DFT results

According to HSE06 hybrid DFT, an interstitial oxygen atom adjacent to antisite silicon on the nitrogen sublattice in beta-Si3N4 [#176] (charge 0, spin 1/2, on the N site with 3 Si at a mean 1.74 Å, about C1 symmetry, nucleus: Si with 4 N at 1.72 to 1.82 Å, 3.0 Å from the atom with the most spin) (remark: this charge is never the stable one; the isotropic part lacks core polarization) has an isotropic ²⁹Si hyperfine coupling a of -19.3 MHz and an axial ²⁹Si hyperfine coupling b (A∥ = a + 2b) of -0.66 MHz. At the HSE06 hybrid DFT level, C on O's site next to C on Si's site in α-quartz SiO2 [P3221] (charge -1, spin 1/2, about C1 symmetry, nucleus: Si with 3 O at 1.63 to 1.66 Å and 1 C at 1.85 Å, 1.85 Å from the atom with the most spin) (remark: this charge is never the stable one; the isotropic part lacks core polarization) shows an isotropic ²⁹Si hyperfine coupling a of 46.6 MHz and an axial ²⁹Si hyperfine coupling b (A∥ = a + 2b) of -3.34 MHz. At the DD-PBE0 on HSE06 geometries level, nitrogen on the carbon site adjacent to boron on the carbon site in 4H-SiC (4H polytype, charge +1, spin 1/2, on the hexagonal site of C and the quasi-cubic site of C, about C1 symmetry, nucleus: Si with 3 C at 1.87 to 1.90 Å and 1 B at 2.00 Å, 2.0 Å from the atom with the most spin) (remark: the isotropic part lacks core polarization) shows an isotropic ²⁹Si hyperfine coupling a of -22.5 MHz and an axial ²⁹Si hyperfine coupling b (A∥ = a + 2b) of -19.4 MHz. According to DD-PBE0 on HSE06 geometries, Al on Si's site next to interstitial Cr in diamond cubic Si [Fd-3m] (charge +1, spin 2, about Cs symmetry, nucleus: Si with 3 Si at 2.34 to 2.39 Å, 1 Al at 2.47 Å and 1 Cr at 2.75 Å, 2.75 Å from the atom with the most spin) (remark: the isotropic part lacks core polarization) has an isotropic ²⁹Si hyperfine coupling a of -2.52 MHz and an axial ²⁹Si hyperfine coupling b (A∥ = a + 2b) of -2.34 MHz.